First-principles data

Cs₂Pd₂UTe₄ (C2/m) by r2SCAN+rVV10 → magnitude of the U spin magnetic moment with spin-orbit coupling 1.86 Bohr magnetons
TlH₂Br₃ (C2/c) by r2SCAN+rVV10 → hole effective mass at 4° from the normal to the ab plane 1.9 mₑ, m_h* (∥ b) 2.2 mₑ, valence-band hole effective mass at an angle of 4° to a 4.7 mₑ